Simulation summary

[GGA-PBEsol] orthorhombic Mo5B2P in #69: density of states within about 0.4 eV of the Fermi level = 0.640 states/eV per atom